{"compound": "tetragonal CdHg4TeSe4 (001) surface", "space_group": "I-4m2", "system": "a half layer of Hg termination above Se, Hg and Se and, on the other side, a half layer of Hg termination above Te", "method": "r2SCAN+rVV10", "average surface formation energy [J/m^2]": 0.24, "azimuthally averaged mean surface stress (tensile > 0) [N/m]": 0.3}